Pm-3n Nb3Ge(100) on Pnna GeAsSe(001) was studied in r2SCAN+rVV10 with HSE06 band edges (remark: this method failed a lab check: a barrier's change between two metals on one substrate), where its electron barrier equals 1.56 eV and its hole barrier equals 0.715 eV.

an Au (111) contact on hexagonal Si3N4 (10-10) was studied in r2SCAN+rVV10 with HSE06 band edges (remark: this method failed a lab check: a barrier's change between two metals on one substrate), where its electron barrier equals 4.39 eV and its hole barrier equals 1.40 eV. Measurements on Au on Si3N4 (amorphous) find a Schottky barrier for holes of 1.9 eV (film).

a RuB2 (100) contact on PbF2 (111) was studied in r2SCAN+rVV10 with HSE06 band edges (remark: this method failed a lab check: a barrier's change between two metals on one substrate), where its electron barrier equals 1.83 eV and its hole barrier equals 3.59 eV.

Within r2SCAN+rVV10 with HSE06 band edges, Ag(001) on SrF2(111) (fluorite structure) is found to have an electron barrier of 3.45 eV.

Within r2SCAN+rVV10 with HSE06 band edges, a ZrGe2 (010) contact on CaWO4 (001) (remark: this method failed a lab check: a barrier's change between two metals on one substrate) is found to have an electron barrier of 0.868 eV and a hole barrier of 4.71 eV.

a TiAlN2 (001) [rock salt (100)] contact on MoSe2 (0001) was studied in r2SCAN+rVV10 with HSE06 band edges (remark: this method failed a lab check: a barrier's change between two metals on one substrate), where its electron barrier equals 0.385 eV and its hole barrier equals 1.02 eV.

Within r2SCAN with HSE06 band edges, Co2Si deposited on SiGe (110) is found to have an electron barrier of 0.605 eV and a hole barrier of 0.429 eV.

a ZrS (001) contact on SrCN2 (01-12) was studied in r2SCAN+rVV10 with HSE06 band edges (remark: this method failed a lab check: a barrier's change between two metals on one substrate), where its electron barrier equals 1.58 eV and its hole barrier equals 2.83 eV.

PdSi deposited on SiGe (110) was studied in r2SCAN with HSE06 band edges, where its electron barrier equals 0.845 eV and its hole barrier equals 0.189 eV.

an AuSn4 (010) contact on BaSe (100) was studied in r2SCAN+rVV10 with HSE06 band edges (remark: this method failed a lab check: a barrier's change between two metals on one substrate), where its electron barrier equals 1.55 eV and its hole barrier equals 1.12 eV.

Within r2SCAN+rVV10 with HSE06 band edges, P6/mmm YCu5(10-10) on I41/amd TiO2(101) (remark: this method failed a lab check: a barrier's change between two metals on one substrate) is found to have an electron barrier of 0.0619 eV and a hole barrier of 3.53 eV.

a Ru7B3 (0001) contact on AgScSe2 (0001), coincidence cell 3 was studied in r2SCAN+rVV10 with HSE06 band edges (remark: this method failed a lab check: a barrier's change between two metals on one substrate), where its electron barrier equals 0.560 eV and its hole barrier equals 0.791 eV.

Pm-3m HfRu(111) on C2/c VS4(11-1) was studied in r2SCAN+rVV10 with HSE06 band edges (remark: this method failed a lab check: a barrier's change between two metals on one substrate), where its electron barrier equals 0.975 eV and its hole barrier equals 0.584 eV.

Within r2SCAN+rVV10 with HSE06 band edges, an Ag (100) contact on hexagonal CdS (10-10) (remark: this method failed a lab check: a barrier's change between two metals on one substrate) is found to have an electron barrier of 0.481 eV and a hole barrier of 1.71 eV. As measured, Ag on CdS has a Schottky barrier for electrons of 0.58 eV (298 K, vacuum-cleaved surface, capacitance intercept).

a TiC (100) contact on GaSb (100) was studied in r2SCAN+rVV10 with HSE06 band edges (remark: this method failed a lab check: a barrier's change between two metals on one substrate), where its electron barrier equals 0.772 eV and its hole barrier equals -0.158 eV.

R-3 Mo3Te4(11-20) on I-42m Cu2CdSiTe4(103) was studied in r2SCAN+rVV10 with HSE06 band edges (remark: this method failed a lab check: a barrier's change between two metals on one substrate), where its electron barrier equals 0.756 eV and its hole barrier equals 0.384 eV.

Within r2SCAN+rVV10 with HSE06 band edges, a hexagonal C (0001) contact on CaNb2O4 (011) (remark: this method failed a lab check: a barrier's change between two metals on one substrate) is found to have an electron barrier of 1.61 eV and a hole barrier of 0.486 eV.

Within r2SCAN+rVV10 with HSE06 band edges, a ScSi (010) contact on RbHgF3 (110) (remark: this method failed a lab check: a barrier's change between two metals on one substrate) is found to have an electron barrier of -0.00273 eV and a hole barrier of 2.23 eV.

Ag(111) on Nb2O5(110) (B-type pentoxide structure) was studied in r2SCAN+rVV10 with HSE06 band edges, where its electron barrier equals 1.24 eV.

AuGa2 deposited on Ga2AsP (001) was studied in r2SCAN with HSE06 band edges (remark: this method failed a lab check: a barrier's change between two contacts on one III–V crystal; this method failed a lab check: a barrier's change between two nitrides or other such compounds on Si or Ge), where its electron barrier equals 1.38 eV and its hole barrier equals 0.431 eV.

Within r2SCAN+rVV10 with HSE06 band edges, a hexagonal YSi2 (10-10) contact on BaO (100) (remark: this method failed a lab check: a barrier's change between two metals on one substrate) is found to have an electron barrier of 0.0235 eV and a hole barrier of 3.20 eV.

an YB4 (110) contact on CaF2 (111) was studied in r2SCAN+rVV10 with HSE06 band edges (remark: this method failed a lab check: a barrier's change between two metals on one substrate), where its electron barrier equals 2.91 eV and its hole barrier equals 6.58 eV.

Fm-3m NiSi2(110) on P63mc GaN(11-20) was studied in r2SCAN+rVV10 with HSE06 band edges (remark: this method failed a lab check: a barrier's change between two metals on one substrate), where its electron barrier equals 0.824 eV and its hole barrier equals 2.38 eV.

Within r2SCAN with HSE06 band edges, Pd2Si deposited on ZnTe (110) (remark: this method failed a lab check: a barrier's change between two contacts on one III–V crystal; this method failed a lab check: a barrier's change between two nitrides or other such compounds on Si or Ge) is found to have an electron barrier of 1.17 eV and a hole barrier of 0.792 eV.

Within r2SCAN+rVV10 with HSE06 band edges, an Au (111) contact on LiNbO2 (0001) (remark: this method failed a lab check: a barrier's change between two metals on one substrate) is found to have an electron barrier of 2.18 eV and a hole barrier of 0.183 eV.

Within r2SCAN+rVV10 with HSE06 band edges, a CoPt (001) contact on TiO2 (112) [I41/amd] (remark: this method failed a lab check: a barrier's change between two metals on one substrate) is found to have an electron barrier of 0.365 eV and a hole barrier of 3.23 eV.

Within r2SCAN+rVV10 with HSE06 band edges, a TiW (110) [bcc (110)] contact on Rb2PtS2 (011) (remark: this method failed a lab check: a barrier's change between two metals on one substrate) is found to have an electron barrier of 0.830 eV and a hole barrier of 1.58 eV.

a Ta (100) contact on Ag3PS4 (110) was studied in r2SCAN+rVV10 with HSE06 band edges (remark: this method failed a lab check: a barrier's change between two metals on one substrate), where its electron barrier equals 1.24 eV and its hole barrier equals 1.06 eV.

a FePd (100) contact on cubic ZnS (110) was studied in r2SCAN+rVV10 with HSE06 band edges (remark: this method failed a lab check: a barrier's change between two metals on one substrate), where its electron barrier equals 1.30 eV and its hole barrier equals 2.10 eV.

a hexagonal Co (0001) contact on InSb (111)A was studied in r2SCAN+rVV10 with HSE06 band edges (remark: this method failed a lab check: a barrier's change between two metals on one substrate), where its electron barrier equals -0.0538 eV and its hole barrier equals 0.143 eV.

Within r2SCAN+rVV10 with HSE06 band edges, Pm-3m YB6(110) on I-43d Bi4Si3O12(110) (remark: this method failed a lab check: a barrier's change between two metals on one substrate) is found to have an electron barrier of 2.07 eV and a hole barrier of 2.76 eV.

Within r2SCAN+rVV10 with HSE06 band edges, Au (111)/rock salt-structured MgO (110) is found to have an electron barrier of 3.92 eV.